TASK predicts that BeCN2 (I-4m2) has a computed energy gap of 4.77 eV.

HSE06, of the electrons alone, at long wavelengths predicts that orthorhombic W<sub>3</sub>In<sub>2</sub>O<sub>12</sub> has a birefringence Δn of 0.018 and a RI of 1.634.

DFT-r2SCAN gives tetragonal FeMnLaSi<sub>2</sub> (I-4m2, tetragonal) a magnetization M of 0.00 μ_B/atom.

DFT-HSE06 gives tetragonal InCd<sub>2</sub>AgSe<sub>4</sub> (I-42m, tetragonal) an n-type Fermi surface complexity factor N<sub>v</sub>*K* from HSE06 of 0.9, a minimum eigenvalue of the electron effective mass tensor at the HSE06 level of 0.11 m_0, a HSE06 conduction-band effective mass in the heavy-mass direction of 0.11 m_0, a HSE06 minimum direct CB1–CB2 splitting near the CBM of 2.37 eV, an assured electron Fermi-surface complexity factor N<sub>v</sub>*K* at the HSE06 level of 0.9 and an assured HSE06 electron DOS effective mass of 0.10 m_0.

DFT-r2SCAN gives ScZrRhSi2 (C2/m) a magnetization M of 0.00 μ_B/atom.

DD-r2SCANH with spin-orbit coupling gives Cs2SnTe2Se (C2/m) a bandgap difference (lowest direct − fundamental, DD-r2SCANH) of 0.00 eV.

DFT-r2SCAN predicts that cubic RhBiSe (P2<sub>1</sub>3, cubic) has a G-modulus of 63 GPa and an E-modulus of 158 GPa.

r2SCAN+U predicts that tetragonal NiTlLiF<sub>6</sub> (P4<sub>2</sub>nm, tetragonal) has a magnetization M of 0.00 μ_B/atom.

When Ba5Sb3 (P63/mcm) is measured, the density is 5.25 g/cm³ (Mn5Si3 type, X-ray diffraction). DFT-r2SCAN gives Ba5Sb3 (P63/mcm) a density of 5.03 g/cm³, a formation energy with respect to competing phases of -33 meV per atom and an E<sub>coh</sub> of 3.48 eV/atom.

Boltzmann equation in r2SCAN+U predicts that tetragonal CdCu<sub>2</sub>O<sub>4</sub> (I4<sub>1</sub>/a, tetragonal) has a κ<sub>C</sub>/(κ<sub>P</sub> + κ<sub>C</sub>) at T = 300 K (r2SCAN+U phonon BTE) of 4.00 %, a κ<sub>L</sub>,max/κ<sub>L</sub>,min at 300 K from the r²SCAN+U phonon BTE of 1.26, a lattice thermal conductivity along the least conductive direction at 300 K (BTE, r2SCAN+U) of 8.50 W/m-K, a mean relative phonon linewidth at 300 K (BTE, r2SCAN+U) of 1.50 % and a Tr(κ<sub>ph</sub>)/3 at 300 K from the phonon Boltzmann equation at the r2SCAN+U level of 9.24 W/m-K.

r2SCAN+rVV10 predicts that SiSe (P21/c) (temperature: 300) has a largest principal value of the r2SCAN BTE lattice thermal conductivity tensor at 300 K of 14.86 W/m-K, an average LTC at 300 K excluding isotope scattering, from r2SCAN Boltzmann transport calculations of 9.02 W/m-K, a four-phonon scattering fraction for heat-carrying modes at 300 K from the Boltzmann transport equation with r2SCAN of 17.8 %, a MFP below which phonons contribute 50% of κ<sub>lat</sub> at 300 K (r²SCAN, BTE) of 18.7 nm, a κ<sub>L</sub> along a at 300 K (BTE, r2SCAN) of 1.60 W/m-K and a component of the lattice thermal conductivity tensor along b at 300 K (DFT-r2SCAN, BTE) of 14.86 W/m-K.

DFT-r2SCAN predicts that monoclinic Ga<sub>3</sub>SiCN<sub>3</sub> (Pm, monoclinic) has a mean atomic volume of 11.1 Å^3/atom.